Relaxed structures from a DFT study of an ordered monolayer of the phosphonic acid C12H27O3P (R-PO(OH)2 → RPO3H* + ½ H2, R = dodecyl) on bare tetragonal W2N(001), of the β-Mo2N type; 3.64 molecules per nm², 2 per cell

They can include metastable forms, forms that only their symmetry keeps from distorting, and reference structures, such as a clean host or a free molecule. Many lattices were held, and may come from another functional. Learned potentials proposed many of the starting structures, and made any amorphous part.

A slab (24 C, 52 H, 12 N, 6 O, 2 P and 24 W atoms), relaxed in rev-vdW-DF2 with the first 18 atoms held:
120
Lattice="-3.0256 9.0769 0 -6.0513 0 0 0 0 42" pbc="T T F"
W -3.026 0 1
W -6.051 3.026 1
W -3.026 6.051 1
N -1.513 1.513 1.143
N -4.538 4.538 1.143
N -7.564 7.564 1.143
W 0 0 1.286
W -3.026 3.026 1.286
W -6.051 6.051 1.286
W -4.538 1.513 2.96
W -1.513 4.538 2.96
W -4.538 7.564 2.96
N -3.026 0 3.103
N -6.051 3.026 3.103
N -3.026 6.051 3.103
W -1.513 1.513 3.246
W -4.538 4.538 3.246
W -7.564 7.564 3.246
W -0.015 0.019 5.138
N -4.542 1.514 5.063
N -7.553 4.521 5.072
W -6.04 6.039 5.122
N -4.55 7.572 5.062
W -3.015 3.017 5.166
W -3.046 6.032 5.344
W -2.967 0.041 5.37
W -6.062 3.014 5.38
W -7.52 7.575 6.931
W -4.598 4.507 6.98
W -1.521 1.513 7.069
W -1.582 4.626 7.15
W -4.429 7.484 7.146
W -4.494 1.506 7.152
N -6.036 0.016 7.282
N -3.039 3.072 7.34
N -6.024 6.054 7.295
O -1.68 1.416 9.21
O -2.115 5.17 9.239
O -7.541 7.616 9.168
O -4.26 1.12 9.282
O -4.005 7.034 9.257
H -7.606 8.632 9.366
P -2.619 6.557 9.693
P -2.963 1.583 10.022
H -2.752 3.802 9.994
O -3.143 3.064 10.557
H -5.919 8.608 11.112
H -6.351 6.51 11.276
C -2.889 0.565 11.499
C -2.475 6.628 11.477
H -6.967 4.137 11.663
H -2.758 7.661 11.742
H -0.754 0.777 11.768
H -3.252 5.972 11.903
C -7.128 6.281 12.03
H -3.83 0.716 12.06
C -1.665 0.763 12.398
C -6.938 4.841 12.514
H -4.781 4.89 12.578
H -1.713 1.745 12.901
H -6.937 6.954 12.884
H -4.682 7.744 12.882
H -5.33 2.556 13.189
H -1.726 4.568 13.182
C -5.618 4.702 13.276
C -4.599 8.704 13.422
H -8.496 8.856 13.605
C -5.393 3.352 13.955
H -5.568 5.497 14.048
H -5.478 8.741 14.093
H -3.252 3.545 14.181
H -3.144 6.53 14.272
C -3.322 8.685 14.261
H -6.271 3.11 14.586
C -4.131 3.34 14.822
H -3.854 1.195 14.855
H -0.299 0.448 14.978
C -3.137 7.36 15.004
H -7.041 7.531 15.192
H -4.182 4.176 15.547
C -3.908 2.031 15.578
H -7.63 5.144 15.693
H -4.011 7.184 15.66
H -1.767 2.229 15.824
C -7.91 7.287 15.835
H -4.792 1.823 16.212
C -2.655 2.027 16.454
C -7.683 5.92 16.481
H -5.427 8.955 16.484
H -7.934 8.067 16.619
H -5.544 6.124 16.724
H -2.51 5.661 17.104
C -2.454 0.713 17.209
H -2.708 2.865 17.176
H -6.09 3.727 17.223
C -6.424 5.864 17.345
H -0.313 0.888 17.481
H -3.347 0.513 17.833
C -6.189 4.506 18.004
C -1.211 0.686 18.098
H -6.485 6.644 18.127
H -3.996 7.614 18.1
H -4.062 4.746 18.333
H -7.085 4.231 18.593
H -1.265 1.512 18.832
H -4.641 2.338 18.785
C -4.051 8.437 18.837
C -4.962 4.47 18.917
H -7.944 8.577 19.14
H -4.951 8.235 19.448
C -4.736 3.107 19.573
H -5.065 5.245 19.701
C -2.81 8.405 19.729
H -2.593 3.324 19.918
H -5.635 2.834 20.156
H -2.702 7.432 20.236
H -5.88 0.109 20.505
C -3.507 3.068 20.479
H -3.359 2.069 20.92
H -3.599 3.79 21.307

A slab (24 C, 52 H, 12 N, 6 O, 2 P and 24 W atoms), relaxed in rev-vdW-DF2 with the first 18 atoms held:
120
Lattice="-3.0256 9.0769 0 -6.0513 0 0 0 0 42" pbc="T T F"
W -3.026 0 1
W -6.051 3.026 1
W -3.026 6.051 1
N -1.513 1.513 1.143
N -4.538 4.538 1.143
N -7.564 7.564 1.143
W 0 0 1.286
W -3.026 3.026 1.286
W -6.051 6.051 1.286
W -4.538 1.513 2.96
W -1.513 4.538 2.96
W -4.538 7.564 2.96
N -3.026 0 3.103
N -6.051 3.026 3.103
N -3.026 6.051 3.103
W -1.513 1.513 3.246
W -4.538 4.538 3.246
W -7.564 7.564 3.246
N -1.511 4.526 5.05
N -4.536 1.516 5.054
W -3.02 3.031 5.122
W -6.054 6.03 5.145
N -4.553 7.567 5.094
W -6.044 0.014 5.153
W -2.995 0.039 5.375
W -6.074 3.014 5.385
W -3.033 6.046 5.352
W -1.535 1.507 7.012
W -4.573 4.492 7.023
W -7.534 7.585 7.003
W -1.575 4.641 7.134
W -4.453 7.554 7.132
W -4.562 1.522 7.157
N -6.053 0.028 7.332
N -2.996 3.025 7.28
N -6.008 6.073 7.299
O -7.546 7.591 9.142
O -4.622 1.701 9.25
O -4.752 4.288 9.28
O -1.885 5.025 9.273
H -4.355 5.818 9.527
O -3.855 6.709 9.492
H -7.25 3.701 9.811
P -2.269 6.444 9.759
P -5.169 2.948 9.938
O -6.755 2.846 10.021
H -2.843 1.773 11.22
H -6.055 5.758 11.31
C -8.084 6.497 11.54
C -4.7 2.797 11.675
H -6.153 7.482 11.671
C -6.596 6.502 11.924
H -2.555 7.391 11.923
H -5.351 1.967 12.009
C -3.243 2.453 11.992
H -2.612 3.36 11.954
H -2.54 5.613 11.966
H -5.05 3.691 12.22
H -1.222 0.845 12.996
H -4.381 5.48 13.053
H -3.723 0.855 13.359
C -3.128 1.79 13.369
C -6.395 6.163 13.401
H -6.882 5.189 13.605
C -1.695 1.466 13.784
H -1.102 2.402 13.831
C -4.927 6.066 13.816
H -4.459 7.069 13.814
H -6.922 6.901 14.038
H -3.597 2.436 14.139
H -2.801 4.555 14.705
H -8.768 8.879 14.76
C -1.608 0.74 15.127
H -5.226 8.882 15.076
H -5.284 4.427 15.169
C -4.736 5.391 15.174
C -3.275 5.122 15.53
C -0.177 0.412 15.55
H -5.638 1.349 15.61
H -2.72 6.077 15.6
H -2.091 1.356 15.911
H -5.21 6 15.968
H -1.177 3.489 16.367
H -7.235 7.839 16.514
H -3.673 3.381 16.748
C -3.115 4.336 16.83
H -3.698 7.809 16.822
C -3.115 8.748 16.885
C -1.662 4.039 17.198
H -7.155 4.99 17.297
C -7.732 8.43 17.31
H -4.128 0.296 17.387
H -0.579 0.275 17.672
H -3.597 4.892 17.659
H -5.618 2.408 18.074
H -5.708 6.766 18.274
H -2.071 2.274 18.38
C -1.526 3.233 18.489
H -8.215 6.725 18.552
C -7.643 7.67 18.634
C -6.131 2.952 18.892
H -5.588 3.91 19.003
C -6.21 7.361 19.064
H -5.635 8.305 19.138
H -2.035 3.774 19.311
H -8.145 8.256 19.427
H -4.005 1.37 19.812
H -4.177 5.678 20.036
H -0.485 1.184 20.068
C -6.009 2.15 20.189
H -6.704 5.673 20.322
C -6.12 6.61 20.394
C -4.559 1.902 20.604
H -4.034 2.853 20.79
C -4.681 6.294 20.802
H -4.09 7.217 20.919
H -6.542 2.685 20.997
H -6.607 7.211 21.183
H -4.495 1.298 21.523
H -4.638 5.744 21.755

A slab (24 C, 52 H, 12 N, 6 O, 2 P and 24 W atoms), relaxed in rev-vdW-DF2 with the first 18 atoms held:
120
Lattice="-3.0256 9.0769 0 -6.0513 0 0 0 0 42" pbc="T T F"
W -3.026 0 1
W -6.051 3.026 1
W -3.026 6.051 1
N -1.513 1.513 1.143
N -4.538 4.538 1.143
N -7.564 7.564 1.143
W 0 0 1.286
W -3.026 3.026 1.286
W -6.051 6.051 1.286
W -4.538 1.513 2.96
W -1.513 4.538 2.96
W -4.538 7.564 2.96
N -3.026 0 3.103
N -6.051 3.026 3.103
N -3.026 6.051 3.103
W -1.513 1.513 3.246
W -4.538 4.538 3.246
W -7.564 7.564 3.246
N -4.534 1.513 5.061
W -3.012 3.033 5.121
N -7.559 4.528 5.054
W -6.056 6.033 5.129
N -4.556 7.567 5.087
W -6.048 0.01 5.155
W -3.024 6.051 5.349
W -2.993 0.039 5.375
W -6.079 3.005 5.38
W -1.54 1.505 7.011
W -4.575 4.496 6.997
W -7.52 7.584 6.995
W -1.575 4.625 7.14
W -4.417 7.553 7.135
W -4.576 1.535 7.162
N -6.043 0.038 7.337
N -2.999 3.023 7.282
N -6.006 6.076 7.273
O -7.525 7.607 9.136
O -4.733 4.356 9.205
O -4.674 1.767 9.259
O -1.879 5.044 9.308
O -3.861 6.739 9.337
H -4.364 5.841 9.409
P -2.288 6.478 9.73
P -5.04 3.053 9.989
H -7.105 3.836 9.994
O -6.579 3.068 10.39
H -3.083 3.265 11.281
H -3.832 8.14 11.287
C -2.275 6.638 11.523
C -4.132 3.047 11.55
H -7.27 6.627 11.847
H -4.142 2.006 11.923
H -2.749 5.732 11.937
C -3.02 7.908 11.997
H -8.386 8.773 11.965
H -5.061 4.935 12.123
C -4.686 4.013 12.611
H -6.548 2.931 12.802
H -5.387 8.899 12.893
H -3.864 4.335 13.277
H -4.126 6.741 13.427
C -3.636 7.732 13.388
C -5.8 3.403 13.463
H -6.914 5.232 13.731
C -4.69 8.783 13.747
H -1.192 0.696 13.893
H -5.371 2.591 14.084
H -2.846 7.709 14.163
C -6.496 4.423 14.361
H -4.251 0.425 14.527
H -2.263 3.268 14.529
H -5.923 7.381 14.823
H -5.759 4.908 15.029
C -5.481 8.383 14.993
C -1.568 3.814 15.199
H -2.783 5.599 15.319
C -3.572 0.271 15.39
H -3.143 1.264 15.624
H -4.787 8.262 15.848
H -1.147 3.051 15.882
C -2.352 4.846 16.008
H -6.176 0.901 16.2
H -4.152 3.661 16.191
H -7.839 7.853 16.339
C -7.401 8.84 16.589
H -7.708 5.402 16.667
C -3.471 4.236 16.85
H -4.727 5.997 16.926
C -5.488 0.705 17.047
H -5.053 1.685 17.318
H -6.71 8.656 17.434
H -3.038 3.498 17.554
C -4.276 5.272 17.633
H -2.023 1.32 17.876
H -6.059 4.071 17.856
H -3.705 8.26 17.952
C -0.234 0.157 18.231
H -3.59 5.86 18.272
C -5.375 4.658 18.499
H -6.611 6.434 18.583
C -1.337 1.097 18.717
H -0.891 2.066 19.012
H -8.618 9.022 19.068
H -4.923 3.934 19.204
C -6.181 5.691 19.285
H -3.95 1.703 19.532
H -1.928 4.508 19.453
H -5.607 8.64 19.593
C -2.144 0.534 19.889
H -5.499 6.258 19.949
C -7.307 5.08 20.12
H -2.517 6.858 20.21
C -3.255 1.474 20.358
H -1.459 0.315 20.73
H -2.841 2.431 20.717
H -6.877 4.342 20.823
C -2.063 6.122 20.894
H -3.843 1.033 21.178
H -2.876 5.659 21.475
H -7.473 6.678 21.598

A slab (24 C, 52 H, 12 N, 6 O, 2 P and 24 W atoms), relaxed in rev-vdW-DF2 with the first 18 atoms held:
120
Lattice="-3.0256 9.0769 0 -6.0513 0 0 0 0 42" pbc="T T F"
W -3.026 0 1
W -6.051 3.026 1
W -3.026 6.051 1
N -1.513 1.513 1.143
N -4.538 4.538 1.143
N -7.564 7.564 1.143
W 0 0 1.286
W -3.026 3.026 1.286
W -6.051 6.051 1.286
W -4.538 1.513 2.96
W -1.513 4.538 2.96
W -4.538 7.564 2.96
N -3.026 0 3.103
N -6.051 3.026 3.103
N -3.026 6.051 3.103
W -1.513 1.513 3.246
W -4.538 4.538 3.246
W -7.564 7.564 3.246
N -4.548 7.563 5.027
N -4.532 1.519 5.094
N -7.557 4.551 5.078
W -6.063 6.041 5.111
W -2.999 3.048 5.189
W -3.025 9.053 5.156
W -6.074 3.046 5.361
W -3.011 6.053 5.381
W -6.053 9.07 5.372
W -1.57 1.458 7.04
W -4.651 1.575 7.092
W -4.551 4.579 7.057
W -7.463 7.602 7.054
W -4.442 7.579 7.083
W -1.6 4.493 7.196
N -6.058 6.041 7.248
N -6.024 0.01 7.345
N -3.083 2.971 7.364
O -2.239 0.831 9.072
O -7.086 7.993 9.223
O -1.81 4.635 9.336
O -4.378 4.933 9.262
O -4.546 7.491 9.296
H -4.638 6.453 9.435
H -2.924 2.156 9.749
P -5.737 8.556 9.655
P -3.148 4.371 10.04
O -3.373 2.832 10.349
H -1.161 1.289 11.062
H -2.494 7.073 11.369
C -5.659 8.816 11.431
H -3.553 0.303 11.673
C -3.229 5.049 11.726
C -1.393 0.553 11.848
H -4.298 5.285 11.893
H -5.73 7.846 11.95
H -3.539 8.967 11.908
H -7.339 5.953 12.003
C -2.35 6.248 12.091
H -2.998 4.203 12.396
H -6.651 3.116 12.538
C -1.595 1.304 13.162
H -2.599 1.774 13.15
H -7.852 8.686 13.318
H -5.584 1.968 13.352
C -6.604 2.4 13.383
C -2.656 6.713 13.524
H -3.712 7.045 13.578
H -1.596 0.604 14.019
H -6.746 7.49 14
C -7.799 7.836 14.023
H -5.969 5.05 14.144
H -2.58 5.846 14.211
C -6.814 3.134 14.705
H -1.804 3.512 14.748
H -4.807 3.937 14.881
C -5.854 4.297 14.949
H -4.235 1.227 15.064
C -8.117 8.354 15.427
H -6.727 2.412 15.54
H -3.119 8.692 15.468
H -3.118 0.078 15.799
C -4.168 0.43 15.829
H -5.253 6.903 15.857
H -8.033 7.53 16.162
C -6.085 4.952 16.31
H -7.135 5.302 16.368
H -4.097 5.771 16.571
C -5.149 6.116 16.63
H -3.618 2.983 16.736
H -5.985 4.181 17.099
C -4.446 1.039 17.203
H -5.498 1.384 17.251
H -2.46 1.859 17.453
C -3.511 2.207 17.521
H -4.594 8.68 17.642
H -4.348 0.261 17.984
C -5.418 6.71 18.013
H -6.472 7.048 18.063
H -3.444 7.536 18.341
H -2.902 4.779 18.391
C -4.499 7.87 18.392
H -5.325 5.909 18.772
C -3.739 2.844 18.892
H -4.786 3.201 18.965
H -1.74 3.649 19.094
C -2.786 4.006 19.177
H -0.924 1.343 19.442
H -3.625 2.075 19.68
C -4.788 8.433 19.785
H -5.844 8.762 19.83
H -8.152 6.581 20.065
H -5.839 0.197 20.186
C -0.844 0.516 20.168
H -4.693 7.621 20.531
C -2.989 4.646 20.551
H -4.029 5.017 20.628
H -7.02 5.428 20.804
C -2.011 5.788 20.826
H -1.089 0.918 21.163
H -2.885 3.869 21.331
H -2.187 6.248 21.811
